DFT results

PRbS3 [Immm, #71], (110) slab, slab thickness = 16.1 Å
functional: r2SCAN+D3(BJ)
electron affinity χ: 3.18 eV

C6HfSi2Ti3 [P3m1, #156], neutral vacancy on the C sublattice (site 4 of 6), 48-atom supercell
functional: DFT-HSE06
remark: doubtful: the moment doesn't fit the electron count, so bands are partly filled on this k-mesh
computed largest energy gap near the Fermi level: 0.571 eV
computed ε(lowest unoccupied) − ε(highest occupied): 0.000 eV
net magnetic moment of the simulation cell (spin only): 1.5 Bohr magnetons
maximum atom-resolved spin moment: 0.183 Bohr magnetons

AuCu4Mg2Zn2 [Imm2, #44]
functional: v2-sregTM
computed VBM–CBM gap: 0.00 eV

CKNSe [P2_1/c, #14], (010) slab, slab thickness = 7.5 Å
functional: DFT-r2SCAN
VBM depth below vacuum: 5.80 eV

NbRu6Al5 [Immm]
functional: DFT-PBEsol
ΔE_f: -0.64 eV atom⁻¹

Si3Ti2V [Amm2, #38], (010) slab, slab thickness = 3.7 Å
functional: DFT-PBEsol
vacuum work function: 4.57 eV

CaPt4Sn2Y [P-6m2, #187], (11-20) slab, slab thickness = 9.0 Å
functional: r2SCAN+SOC
vacuum work function: 4.04 eV

AgS2Y [P3m1, #156], (11-20) slab, slab thickness = 10.0 Å
functional: r2SCAN+D3(BJ)-ATM
computed lowest direct bandgap: 2.463 eV